Computed values

- Mo4Nb3Ta in P4/mmm: HISS calculated bandgap 0.0 eV
- BaIrPdO6 in P312, -2.4% biaxial strain in the (0001) plane: BLYP magnetic moment 0.3 Bohr magnetons per atom
- InRb2S4Sc in P2/m: LDA calculated bandgap 1.2 eV
- Ge2O8SiSn in C2/m: LAK (remark: doubtful: it includes the strain energy of another functional's geometry) ΔHf -2.1 eV per atom
- MgTiCuZn in F-43m: r²SCAN (remark: without LO-TO splitting) highest-frequency Γ mode without LO–TO splitting 294 cm^-1
- Fe2GaV in P4/mmm: SevenNet-l3i5 (machine-learned potential) ΔHf -0.2 eV per atom
- Al3C3Y in P63/mmc: r²SCAN0 calculated direct gap Eg,dir 2.609 eV
- WMoRu5Ir in Amm2: r²SCAN cell volume per atom 14 A^3/atom
- Al2BaGa2O8Sr in P-3: PET-MAD-S 1.6 (machine-learned potential) cell volume per atom 14 A^3/atom
- AgGaPPd4 in P4/mmm: PBEsol bulk modulus B0 175 GPa
- Al4GaP3Se3 in Pmm2: r²SCAN+D3(BJ)-ATM calculated direct gap Eg,dir 1.437 eV
- Mg3O4Zn in R-3m: r²SCAN electron effective mass m* 0.37 m_e
- Ga3Ge3S2Sb3Se in P31m: HSE06+D3(BJ) calculated bandgap 0.7 eV
- Al4As3Sb in Pmm2, pressure: 6 GPa: PBEsol cell volume per atom 23 A^3/atom
- Li2Te in P4/nmm: LDA ΔHf -1.0 eV per atom [lab value: Li2Te (Fm-3m): formation enthalpy = -355.64 kJ/mol (298.15 K)]
- CdMgTe3Zn in Cm: r²SCAN calculated bandgap 1.9 eV